## freestanding Hf0.5Zr0.5O2 membrane with (110) faces and 8 cation layers, derived from the monoclinic P21/c polymorph, 3 NH3 adsorbed on each side of the slab per 38 Å² cell, alternating Hf and Zr cation planes
r2SCAN+rVV10 results
remark: not checked against measurements; rough
energy of a triplet state above the singlet: 4.6 eV

## (0001) slab in vacuum with 6 cation layers cleaved from bulk wurtzite AlN (space group P6_3mc), adsorption of NH2⁻ at the positive polar face and H⁺ at the opposite face, each at an areal density of 1 per 33 Å², 2×2 cell
r2SCAN+rVV10 results
remark: not checked against measurements; unsure, as the film's gap is nearly or fully closed in r2SCAN+rVV10; only metastable; rough
energy of a triplet state above the singlet: -0.5 eV